Computed values

Zn2SnO4 (P4122) with 25% of the Sn sites occupied by Si (3.1×10²¹ cm⁻³), periodically repeated neutral dopants, lattice constants fixed at the undoped r2SCAN values, no SOC
functional: TASK on r2SCAN geometries
remark: not checked against measurements
band velocity relative to the undoped band's (corrected for the array's band folding, conduction band, at the level that one electron per dopant would reach): 1
spectral weight kept by the unfolded band (conduction band, at the level that one electron per dopant would reach): 92 %
share of the band on Si (conduction band, at the level that one electron per dopant would reach): 1.0 %
share of the band on the replaced atom before doping (conduction band, at the level that one electron per dopant would reach): 6.4 %

GaAs (F-43m) at 6.25% Y occupancy of the Ga site (1.4×10²¹ Y atoms per cm³), periodically repeated neutral dopants, lattice constants fixed at the undoped r2SCAN values, no SOC
functional: HSE06 on r2SCAN geometries
remark: not checked against measurements
band velocity relative to the undoped band's (corrected for the array's band folding, conduction band, at the level that one electron per dopant would reach): 0.93
spectral weight kept by the unfolded band (conduction band, at the level that one electron per dopant would reach): 78 %
share of the band on Y (conduction band, at the level that one electron per dopant would reach): 12 %
share of the band on the replaced atom before doping (conduction band, at the level that one electron per dopant would reach): 3.9 %

2H-MoS2 (space group P63/mmc) with Te replacing 1% of the S atoms (3.7×10²⁰ cm⁻³), layered bulk, neutral dopants in a periodic supercell, undoped r2SCAN+rVV10 lattice parameters, without SOC
functional: TASK on r2SCAN+rVV10 geometries
remark: not checked against measurements
band velocity relative to the undoped band's (corrected for the array's band folding, conduction band, at the level that one electron per dopant would reach): 1.04
spectral weight kept by the unfolded band (conduction band, at the level that one electron per dopant would reach): 96 %
share of the band on Te (conduction band, at the level that one electron per dopant would reach): 0.8 %
share of the band on the replaced atom before doping (conduction band, at the level that one electron per dopant would reach): 0.3 %

CdTe (F-43m) at a substitutional Na doping level of 9.0×10²⁰ cm⁻³ (Cd-site dopant fraction x = 6.25%), ordered doping with neutral centers, lattice parameters constrained to undoped r2SCAN+rVV10 values, excluding spin-orbit coupling
functional: LAK on r2SCAN geometries
remark: not checked against measurements
band velocity relative to the undoped band's (corrected for the array's band folding, at the Fermi surface): 0.90
spectral weight kept by the unfolded band (at the Fermi surface): 89 %
share of the band on Na (at the Fermi surface): 0.2 %
share of the band on the replaced atom before doping (at the Fermi surface): 1.1 %